{"compound": "ordered Mg₀.₅Zn₀.₅Se", "space_group": "P4̄m2, no. 115", "system": "point defect Tiᵢ, ordered compound, μi set to the pure elements", "method": "rev-vdW-DF2 with HSE06 band edges", "remark": "a lower state may be missing; not checked against measurements", "midgap formation energy [eV]": 1.34, "thermodynamically stable charge state at EF = E_VBM + Eg/2 [e]": 2}
{"compound": "orthorhombic Sb₂Se₃", "system": "point defect Ti(Sb), 4c Wyckoff site, 5 Se neighbors at an average of 2.84 Å, chemical potentials referenced to the elemental phases (Δμi = 0)", "method": "r2SCAN+rVV10 with HSE06 band edges", "remark": "a lower state may be missing; not checked against measurements", "midgap formation energy [eV]": -2.30, "thermodynamically stable charge state at EF = E_VBM + Eg/2 [e]": 1}
{"compound": "zincblende ZnS", "system": "point defect As(Zn), chemical potentials referenced to the elemental phases", "method": "rev-vdW-DF2 with HSE06 band edges", "remark": "not checked against measurements", "midgap formation energy [eV]": 3.06, "thermodynamically stable charge state at EF = E_VBM + Eg/2 [e]": 1}
{"compound": "zircon-type ZrSiO₄", "system": "point defect Zn(Si), chemical potentials referenced to the elemental phases", "method": "DFT-HSE06", "remark": "not checked against measurements", "midgap formation energy [eV]": 6.28, "thermodynamically stable charge state at EF = E_VBM + Eg/2 [e]": -2, "energy of formation for net charge -1 with the electron chemical potential at the VBM [eV]": 11.28, "energy of formation for net charge -2 with the electron chemical potential at the VBM [eV]": 12.74}
{"compound": "rhombohedral LaAlO₃", "space_group": "R3̄c, no. 167", "system": "point defect Cᵢ, chemical potentials referenced to the elemental phases", "method": "rev-vdW-DF2 with HSE06 band edges", "remark": "a lower state may be missing; not checked against measurements", "midgap formation energy [eV]": 6.85, "thermodynamically stable charge state at EF = E_VBM + Eg/2 [e]": 2}
{"compound": "AlSb", "space_group": "F-43m", "system": "interstitial Li, with the pure elements as reservoirs", "method": "DFT-HSE06", "remark": "a lower state may be missing; not checked against measurements", "midgap formation energy [eV]": -0.22, "thermodynamically stable charge state at EF = E_VBM + Eg/2 [e]": 1, "energy of formation for net charge +1 with the electron chemical potential at the VBM [eV]": -1.10}
{"compound": "ZnTe", "space_group": "F4̄3m, no. 216", "system": "point defect Asᵢ, chemical potentials referenced to the elemental phases", "method": "DFT-HSE06", "remark": "a lower state may be missing; not checked against measurements", "midgap formation energy [eV]": 3.29, "thermodynamically stable charge state at EF = E_VBM + Eg/2 [e]": -1, "energy of formation for net charge +1 with the electron chemical potential at the VBM [eV]": 2.25, "energy of formation for net charge -1 with the electron chemical potential at the VBM [eV]": 4.45}
{"compound": "ferroelectric LiTaO₃", "system": "point defect Sr(Ta), chemical potentials referenced to the elemental phases", "method": "rev-vdW-DF2 with HSE06 band edges", "remark": "not converged with the cell's size; not checked against measurements", "midgap formation energy [eV]": 5.54, "thermodynamically stable charge state at EF = E_VBM + Eg/2 [e]": -3}